First-principles data

| Formula | Space group | System | Method | Result | observed |
|---|---|---|---|---|---|
| Mg5OSe4 | #119 | - | HSE06 hybrid DFT | lowest optical phonon at the zone centre (negative if imaginary) 50.31 cm⁻¹ | - |
| Na2ThP2 | #164 | +4.5% [0001] uniaxial strain | GGA-PBEsol | lowest optical phonon at the zone centre (negative if imaginary) 120.2 cm⁻¹; mean electronic relative permittivity 9.784; long-wavelength refractive index (mean over directions) 3.128 | - |
| CaMg5P4 | P-3m1 | - | SevenNet-l3i5+D3(BJ) (machine-learned potential) | lowest optical phonon at the zone centre (negative if imaginary) 84.97 cm⁻¹ | - |
| ordered ZnSe0.25Te0.75 | #156 | - | HSE06 hybrid DFT | lowest optical phonon at the zone centre (negative if imaginary) 35.67 cm⁻¹ | - |
| indium gallium zinc oxide (InGaZnO4) | #160 | -0.75% [1-100] uniaxial strain | r2SCAN meta-GGA | lowest optical phonon at the zone centre (negative if imaginary) 89.34 cm⁻¹; mean electronic relative permittivity 4.075; long-wavelength refractive index (mean over directions) 2.019 | unstrained InGaZnO4 (phase not stated): electronic permittivity = 3.6 |
| VGeP | #129 | same cell size and shape as TaGeP | GGA-PBEsol | lowest optical phonon at the zone centre (negative if imaginary) 65.46 cm⁻¹ | - |
| Ti3Pt4 | #139 | - | r2SCAN meta-GGA | lowest optical phonon at the zone centre (negative if imaginary) 62.87 cm⁻¹ | - |
| CaLaRu2Sn2 | #99 | - | HSE12s | lowest optical phonon at the zone centre (negative if imaginary) 86.98 cm⁻¹ | - |
| KLaSeTe | R3m | - | GGA-PBEsol | lowest optical phonon at the zone centre (negative if imaginary) 88.93 cm⁻¹; mean lattice thermal conductivity at 300 K 2.389 W/(m K); lattice thermal conductivity across the c axis at 300 K 2.991 W/(m K); lattice thermal conductivity along the c axis at 300 K 1.187 W/(m K); mean lattice thermal conductivity at 300 K with a single isotope of each element 2.427 W/(m K) | - |
| ordered AlP0.4As0.6 | #119 | P = 3 GPa | r2SCAN meta-GGA | lowest optical phonon at the zone centre (negative if imaginary) 80.75 cm⁻¹; mean electronic relative permittivity 7.767; long-wavelength refractive index (mean over directions) 2.787 | - |
| K2MgCdP2 | #115 | - | r2SCAN meta-GGA | lowest optical phonon at the zone centre (negative if imaginary) 97.53 cm⁻¹; mean lattice thermal conductivity at 300 K 2.964 W/(m K); lattice thermal conductivity across the c axis at 300 K 3.720 W/(m K); lattice thermal conductivity along the c axis at 300 K 1.451 W/(m K); mean lattice thermal conductivity at 300 K with a single isotope of each element 2.996 W/(m K) | - |
| RbGaO2 | I-42d | - | MACE-MPA-0 (machine-learned potential) | lowest optical phonon at the zone centre (negative if imaginary) 70.01 cm⁻¹ | - |
| Hf3CN2 | #71 | - | GGA-PBEsol | lowest optical phonon at the zone centre (negative if imaginary) 136.7 cm⁻¹ | - |
| ScMoSnN | #186 | - | GGA-PBEsol | lowest optical phonon at the zone centre (negative if imaginary) 66.30 cm⁻¹; resistivity from phonons at 300 K (in the basal plane) 23.27 μΩ cm; resistivity from phonons at 300 K (along c) 42.28 μΩ cm; electron-phonon coupling constant λ 0.415; electrons' mean free path at 300 K 6.911 nm | - |
| NbPd2 | Immm | at 4 GPa | PET-OMat-S (machine-learned potential) | lowest optical phonon at the zone centre (negative if imaginary) 132.1 cm⁻¹ | - |
| LaRu2GeP | #107 | biaxially strained by +1% in the (001) plane | HSE06 hybrid DFT | lowest optical phonon at the zone centre (negative if imaginary) 115.7 cm⁻¹ | - |